Calculations on hexagonal Sn3Sc2La3 (P6_3/mcm, hexagonal) with r²SCAN yield a n(La 5d) per atom summed over filled states of 2.2, a La 5d-band center vs. E_F (occupied states) of -1.62 eV, a n(La 4f) per atom summed over filled states of 0.1, a La 4f-band center vs. E_F (occupied states) of -1.27 eV, a n(Sc 3d) per atom summed over filled states of 1.7 and a Sc 3d-band center vs. E_F (occupied states) of -1.23 eV.
With r²SCAN, we obtain for Ca5Bi3O12 (P-62m) a K_0 of 107 GPa.
With r²SCAN, we obtain for triclinic Er2ZnS2O14Te2 (P-1, triclinic) a conduction-band effective mass at 5° from [11−1] of 1.2 mₑ, a conduction-band effective mass at 24° from [1−11] of 4.8 mₑ and a conduction-band effective mass at 4° from [1−1−1] of 15 mₑ.
With r2SCAN+rVV10, we obtain for monoclinic HgLiRbBr4 (P2_1/m, monoclinic) an electron effective mass along the b axis of 0.42 mₑ, an electron effective mass along [101] of 0.61 mₑ and a conduction-band effective mass at 19° from [10−1] of 0.89 mₑ.